Computed values

1. MoP (molybdenum monophosphide) (space group P-6m2), unsupported (0001) film with a thickness of 1.11 nm, made, 7 atomic layers, both faces Mo-terminated, with 5.5 O atoms/nm² adsorbed in an ordered layer on the top face: RPBE on rescaled r²SCAN geometries (remark: this method missed its lab check on elements' work functions) average work function of the top and bottom surfaces 4.28 eV
2. gas-phase dissociative electron attachment e⁻ + TiCl3(OSiMe3) → TiCl2(OSiMe3)⁻ + Cl: PBE0-D3(BJ)//ωB97X-D3(BJ) (remark: not checked against measurements) thermodynamic energy threshold E<sub>thr</sub> at 0 K 2.53 eV
3. a 3-atom Cu cluster on bare cubic TaN(100), distorted, lowest flat-lying form: DFT (PBEsol) (remark: a soft, vacancy-free slab, unlike the real crystal) smallest Cu-Cu separation within the cluster 2.37 Å, min. distance to a surface nitrogen atom 1.99 Å, q<sub>B</sub>(cluster) -0.27 e, Σm_Hirshfeld over the cluster atoms (spin only) 0.0 μ_B, binding energy of the cluster to the surface, relative to the free cluster in the same frozen geometry (positive if bound) 5.41 eV
4. SiO<sub>2</sub>/Si(001) (model 2), Si atom (bonded to 3 O at 1.64 to 1.65 Å and 1 Si at 2.49 Å; 1.4 Å from the defect's centre; 4.1 Å into the amorphous SiO2 from the interface) at an O vacancy (charge 0; 5.2 Å into the amorphous SiO2 from the interface) in a stack: HSE06 ΔSCF (remark: atoms' shifts narrowly missed their lab check; one small model of the interface; the frozen core made Si's shifts 12% too large in test molecules; includes this model's interface dipole) Si 2p core-level shift relative to the mean binding energy inside defect-free Si 3.56 eV
5. breaking of the Si-N bond by OH⁻(aq) in SiN_x modeled as the cluster Si(NHSiH<sub>3</sub>)(NH<sub>2</sub>)<sub>2</sub>-NHSiH<sub>3</sub>, 3 further explicit waters, etchant at 1 mol/L, associative path: ωB97M-V/SMD//B3LYP-D4 (remark: this method missed its lab check) electronic energy of the entrance-channel complex relative to the separated-reactant asymptote -38.4 kJ mol⁻¹, electronic energy of the first saddle point (Si–O bond formation) measured from the separated reactants -12.6 kJ mol⁻¹, electronic energy of formation of the first intermediate (adduct) from the isolated reactants -52.0 kJ mol⁻¹, E<sub>el</sub>(TS2, H transfer) − E<sub>el</sub>(separated reactants) -14.0 kJ mol⁻¹, electronic energy ΔE of intermediate 2 (adduct) referenced to the free reactants -29.3 kJ mol⁻¹, electronic energy of TS3 (Si-N bond cleavage) relative to the separated reactants -26.9 kJ mol⁻¹
6. m-HfO<sub>2</sub> (space group P21/c) with substitutional Y at 12.5% of cation sites and F at 6.25% of anion sites, stress-free, one quasi-random Hf28Y4O60F4 cell: DFT (PBEsol) (remark: not checked against measurements) energy relative to the polar o-phase (Pca2_1) -52.8 meV per formula unit
7. amorphous Al2O3 with 7.2 OH per nm², reaction O-H* + PH2(tBu) → O-PH(tBu)* + H2 (PH2(tBu) = (tert-butyl)phosphine), 1.11 nm² cell: ωB97M-V//r²SCAN+rVV10 (remark: r2SCAN+rVV10 missed its lab check on barriers; a lower path may exist; one patch of a glass that a learned potential made; the slab has a lower form) transition-state energy relative to the adsorbed state 2.72 eV, transition-state energy relative to the separated reactants 1.77 eV
8. substitutional Ge_(1−x)In_x (Fd-3m, x = 3.12%, [In] = 1.4×10²¹ cm⁻³), periodic array of neutral dopants, at the undoped r2SCAN lattice, site symmetry -43m: DFT (r2SCAN) (remark: not checked against measurements) mean radius R<sub>1</sub> of the first coordination shell of In 2.562 Å, distance of In from the ideal lattice position 0.00 Å, average bond length of the replaced host atom before doping 2.458 Å
9. Mo adatom on a free-standing 1H-WS<sub>2</sub> monolayer with a V_S2 column vacancy (top and bottom S of the same column missing): rev-vdW-DF2 on r²SCAN+rVV10 geometries (remark: not checked against measurements; assumes that the spin changes freely) energy barrier for passing through the monolayer from the landing site 3.18 eV
10. amorphous phase of In-Ga-Zn-O with 5:1:3 cation stoichiometry, O atom (bonded to 2 In and 1 Ga; 3.47 Å from the defect) at an O vacancy (charge +2; the missing O was bonded to 2 In and 2 Zn; nearest metals In at 2.4 Å, Zn at 2.5 Å, Zn at 2.5 Å, In at 2.7 Å and Zn at 3.0 Å): HSE06 on r²SCAN geometries (remark: such values missed their lab check; a learned potential made the glass) ¹⁷O quadrupolar coupling constant C_Q 5.78 MHz
11. InGaZnO<sub>4</sub> (amorphous, low density, 4.75 g/cm³), Ga atom (neighbours O at 1.83, 1.92, 1.92 and 2.06 Å; H at 1.71 Å; nearest metal Zn at 2.89 Å; 1.71 Å from the defect) at interstitial H (charge -1; as H on metal; nearest metals Ga at 1.7 Å, In at 2.0 Å, In at 2.4 Å, In at 3.2 Å and Ga at 3.4 Å): DFT (r2SCAN) (remark: such values missed their lab check; a learned potential made the glass; usually not the lowest form at this charge) ⁷¹Ga quadrupolar coupling constant C_Q 15.6 MHz, η<sub>Q</sub> 0.82
12. otherwise H-terminated Si(001)-(2×1), reaction SiH2Cl2(g) → SiHCl2* + H* (dissociative adsorption) at the two atoms of one dimer (bare Ge and bare Ge), 2.36 nm² cell: RPBE//r²SCAN+rVV10 (remark: not checked against measurements) precursor-state adsorption energy before reaction (negative = bound) 0.12 eV, energy of reaction, from isolated reactants to product -1.01 eV
13. amorphous In-Ga-Zn oxide (In:Ga:Zn = 2:1:1), O atom (bonded to 2 In and 1 Ga; 3.40 Å from the defect) at an O vacancy (charge 0; the missing O was bonded to 2 In, 1 Ga and 1 Zn; nearest metals Zn at 1.4 Å, In at 2.3 Å, In at 2.4 Å, Ga at 2.4 Å and Zn at 3.5 Å): LAK on r²SCAN geometries (remark: such values missed their lab check; a learned potential made the glass; it may ionize in a larger cell) ¹⁷O quadrupolar coupling constant C_Q 3.26 MHz
14. 4H-SiC (space group P63mc), Sc on C's site, on the 2b site with 4 Si neighbours at a mean 1.88 Å: r²SCAN with HSE06 band edges (remark: a further charge may be stable; this method missed its lab check) most positive stable charge 3 e, minimum stable charge state 0.00 e
15. baddeleyite-type hafnium(IV) oxide, Mo<sub>i</sub> center, net spin 1 μB at charge +3 and 2 μB at charge +2, in a metastable form at charge +2: DFT (r2SCAN) (remark: a lower electronic state was found; such barriers missed their lab check, and real ones can be far lower) classical barrier for electron capture at charge state +3 (configuration-coordinate diagram) 0.42 eV, non-radiative electron-capture barrier by Marcus theory, starting from charge state +3 0.12 eV
16. shorted MFM capacitor with a Pca21 HfO<sub>2</sub>(001) ferroelectric layer and LaNiO<sub>3</sub>(001) electrodes (NiO<sub>2</sub> termination), 8 cation planes thick, cubic perovskite LaNiO3 strained to fit the film, abrupt single-domain model, polarization counted from cubic fluorite: RPBE on r²SCAN+rVV10 geometries (remark: the same calculation in HSE06 missed its lab check; the electrode is strained by up to 6.6%; an electrode reconstructed; a band edge is near the Fermi level in r2SCAN+rVV10, so carriers may spill into the film) electron Schottky barrier height with polarization pointing away from the interface 4.47 eV, φ<sub>Bn</sub> at the interface where P points from the film into the electrode 4.23 eV, hole barrier Φ<sub>h</sub> at the interface with negative bound polarization charge 0.07 eV, hole barrier height for polarization directed toward the interface 0.32 eV
17. Σ13 (320)[001] symmetric tilt grain boundary in CsCl-type IrAl: DFT (PBEsol) (remark: not checked against measurements) work of separation 3.21 J m⁻²
18. rutile tin(IV) oxide, Ga<sub>Sn</sub> center, charge 0, spin 1/2, about C2v symmetry, nucleus: Sn with 6 O at 2.05 to 2.08 Å, 4.19 Å from the atom with the most spin, mean of 4 alike: PBEsol on HSE06 geometries site spin magnetisation (Voronoi-cell integration) -0.001 electrons
19. gas-phase electron-impact dissociative ionization e + ReO<sub>2</sub>Br → ReOBr⁺ + O + 2e: r²SCAN-D4//ωB97X-D3(BJ) (remark: not checked against measurements) thermodynamic energy threshold E<sub>thr</sub> at 0 K 15.69 eV
20. a (111) superlattice of perovskite SrTiO3 and LaScO3, 1 and 1 cation planes in turn, stress-free, space group Pc, pseudocubic axes a ≤ b ≤ c: DFT (LDA) (remark: not checked against measurements; the cell is polar, so this may be a frozen ferroelectric's response; omits the quantum motion that keeps real SrTiO3 non-polar) ionic polarisation using formal charges 2.6 μC/cm²
21. HfF4(100), reaction Hf* + 4 F* + 2 Sn(acac)2(g) → Hf vacancy + HfF2(acac)2(g) + 2 SnF(acac)(g) at a top Hf atom (originally bonded to 6 F), 1.52 nm² cell: rev-vdW-DF2//r²SCAN+rVV10 (remark: r2SCAN+rVV10 missed its lab check on which materials etch) overall reaction energy per atom removed 1.82 eV
22. F adsorbed on clean RuAl(110), coverage 12.0 nm⁻², reaction 1/2 F2(g) → F(surface), 1.00 nm² cell: RPBE//r²SCAN+rVV10 (remark: r2SCAN+rVV10 missed its lab check; a rebuilt layer, which a real surface needn't reach; r2SCAN+rVV10's magnetism here may be an artefact) mean energy change of the reaction on going from zero to this coverage -3.76 eV, avg. reaction energy, initial coverage 8.0 nm⁻², final coverage as stated -3.86 eV
23. glassy Ga<sub>2</sub>O<sub>3</sub>, Ga atom (neighbours O at 1.87, 1.90, 1.92, 1.93 and 2.25 Å; nearest metal Ga at 3.01 Å; 3.04 Å from the defect) at interstitial H (charge 0; as H on metal; nearest metals Ga at 1.8 Å, Ga at 2.5 Å, Ga at 2.5 Å, Ga at 2.8 Å and Ga at 3.0 Å): DFT (r2SCAN) (remark: a learned potential made the glass; this form is never the stable one in HSE06) s-projected atomic spin population (PAW sphere) -0.001 electrons, p-projected spin density integrated over the atomic PAW sphere -0.001 electrons, n<sub>d</sub>↑ − n<sub>d</sub>↓ in the atom's PAW sphere 0.000 electrons
24. GeSi<sub>3</sub> (space group P-4m2), Cr<sub>Ge</sub> center, an ordered alloy: hybrid DFT (HSE06) (remark: this method missed its lab check on levels) PL FWHM (300 K, hole capture, initial charge -1) 0.21 eV